Computed values

Mn5CoSi6 (Immm) / SevenNet-0 (machine-learned potential) (remark: not the ground state) / frequency of the lowest Γ-point optical mode (negative values denote imaginary frequencies): 35.51 cm-1
La2Sc3Ga2N7 (I4mm) / MACE-MPA-0 (machine-learned potential) (remark: without LO-TO splitting) / highest phonon wavenumber at q = 0 (without LO–TO splitting): 646 cm-1
RbLaO2 (R-3m) / HSE / CBM effective mass: 0.63 mₑ
Ta2NbSbO10 (Pm), +4.5% biaxial strain parallel to (010) / GGA-PBEsol / d_max from Nb to its first coordination shell: 2.149 Å / ε⊥ (normal to the (010) plane): 0.999 %
ZrSeTe (P6_3mc) / r2SCAN+D3(BJ) / cell parameter a: 3.892 Å / c-axis lattice parameter: 13.20 Å / crystallographic density Dx: 5.711 g/cm^3 / average distance from each atom to its closest neighbor: 2.760 Å
PbMoF6 (I4/m) / r²SCAN (remark: doubtful) / cell parameter a: 6.109 Å
C18H10Te4 (P-1) / vdW-DF3-opt2 / computed electronic band gap: 0.00 eV
HfZrW2C4 (P2/m) / AM05 / density of states N(E) averaged over approximately EF ± 0.2 eV: 0.280 states/eV per atom
Pb2Ti3O8 (C2/m) / r²SCAN / CBM effective mass: 1.44 mₑ
C12Cl8N4S2 (C2/m) / HSE06+D3 / computed electronic band gap: 1.10 eV
CdGaBiTe (R3m) / PET-OMAD-S (machine-learned potential) / frequency of the lowest Γ-point optical mode (negative values denote imaginary frequencies): 27.56 cm-1
SrPd2AsP3 (Imm2), +1.6% biaxial strain parallel to (010) / GGA-PBEsol / density of states N(E) averaged over approximately EF ± 0.2 eV: 0.236 states/eV per atom / energy difference ΔE with respect to the unstrained lattice: 5.315 meV per atom / mean in-plane stress (negative in compression): 2.502 GPa
Mg2Pb5S5Se2 (Cm) / HLE16 / CBM effective mass: 0.37 mₑ
SrTiB4 (P6/mmm) / MACE-MPA-0 (machine-learned potential) / elastic stiffness constant C44: 126.2 GPa / νH: 0.172 / polycrystalline P-wave velocity: 8.891 km s⁻¹ / S-wave velocity of the polycrystalline material: 5.595 km s⁻¹ / elastic Debye temperature θD: 834.9 K
Gd2Au2In (P4/mbm) / GGA-PBEsol / volume per atom: 23.3 A^3/atom
K2CdSnCl6 (R3), using the K2CdSnBr6 cell parameters / GGA-PBEsol / mh* (harmonic average over directions): 0.956 mₑ / elastic stiffness constant C11: 3.61 GPa / elastic stiffness constant C12: 6.98 GPa / elastic stiffness constant C13: -7.25 GPa / elastic stiffness constant C33: -2.88 GPa
Sr2ErPt4Si3 (P-4m2) / PET-OMat-S (machine-learned potential) / volume per atom: 20.3 A^3/atom
Sn2TiO4 (P42/mbc) / r2SCAN+D3(BJ)-ATM / E_f: -2.23 eV atom⁻¹
Mn3FeCo4 (P4/mmm) / TASK / computed electronic band gap: 0.00 eV
Ni3Au (P6_3/mmc) / HSEsol (remark: doubtful) / volume per atom: 12.8 A^3/atom
GdYO4 (Cm) / HSE / computed electronic band gap: 5.56 eV
LiNbO3-type ZnTiO3 (R3c) / PET-OMat-S (machine-learned potential) / volume per atom: 10.6 A^3/atom
FeAlGe (I4mm) / MS1 / density of states N(E) averaged over approximately EF ± 0.2 eV: 0.189 states/eV per atom / average electron speed at the Fermi level: 5.376 10⁵ m/s / spin polarisation near the Fermi level: 100 % / maximum local spin moment: 1.174 μB
V2Ru (I4/mmm) / rMS-RPBEl / volume per atom: 13.3 A^3/atom